At the HSE06 level, an interfacial Si dangling bond with two Si and one Ge neighbours at HfO$_{2}$/SiO$_{2}$ on Si$_{0.75}$Ge$_{0.25}$(001) coherently strained to Si (0.4 Å into the Si0.75Ge0.25 from interface 1, the upper (001) face of Si0.75Ge0.25 against SiO2, total charge 0, reaction: Si-H + H2O → Si-OH + H2) (remark: one path at one site in one model; not checked against measurements) shows an E(TS) w.r.t. isolated passivated site (q = 0) + gas-phase H$_{2}$O of 1.54 eV.
According to HSE06, a dangling bond of O3≡Si• type near the Si(110)/SiO$_{2}$ interface (4.3 Å into the amorphous SiO2 from interface 2, total charge 0, reaction: Si-H + H2O → Si-OH + H2) (remark: one path at one site in one model; may include a change elsewhere in the stack; not checked against measurements) has an E(TS) w.r.t. isolated passivated site (q = 0) + gas-phase H$_{2}$O of 1.47 eV and an energy of the reaction end point, taking the isolated charge-neutral passivated site plus H$_{2}$O(g) as zero of -0.64 eV.
According to HISS, a •C≡Si_3 centre near the polar-face 4H-SiC/SiO$_{2}$ interface (0.8 Å into the 4H-SiC from interface 2, the C face, (000-1), of 4H-SiC against SiO2, total charge 0, reaction: C-H + H2O → C-OH + H2) (remark: one path at one site in one model; a lower spin state wasn't relaxed; not checked against measurements) has an E(TS) w.r.t. isolated passivated site (q = 0) + gas-phase H$_{2}$O of 6.60 eV.
At the HISS level, Ge DB with Ge_2O backbonding near the GeO$_{2}$/Ge(001) interface (0.9 Å into the Ge from interface 1, total charge 0, reaction: among the atoms of Ge-Cl + H2O, a step that breaks Ge-Cl and O-H and forms Ge-O, Ge-Cl, Ge-O and O-H) (remark: one path at one site in one model; a more direct path may be much lower; may include a change elsewhere in the stack; not checked against measurements) shows an E(TS) w.r.t. isolated passivated site (q = 0) + gas-phase H$_{2}$O of 0.70 eV.
At the r2SCAN+rVV10 level, a Si dangling bond back-bonded to three Si atoms near the HfO$_{2}$/Si(001) interface (0.7 Å into the Si from interface 2, the lower (001) face of Si against HfO2, total charge 0, reaction: Si-H + H2O → Si-OH + H2) (remark: one path at one site in one model; an end point may not be fully relaxed; more than one step, with one saddle converged; not checked against measurements) shows an E(TS) w.r.t. isolated passivated site (q = 0) + gas-phase H$_{2}$O of -0.24 eV.
At the r2SCAN+rVV10 level, a Si dangling bond (backed by two Si and one O) near the interface of HfO2/SiO2 on Si(001) (0.6 Å into the Si from interface 1, the upper (001) face of Si against SiO2, total charge 0, reaction: Si-H + H2O → Si-OH + H2) (remark: one path at one site in one model; r2SCAN's zero-point terms may not suit the hybrids; not checked against measurements) shows an E(TS) w.r.t. isolated passivated site (q = 0) + gas-phase H$_{2}$O of 1.39 eV.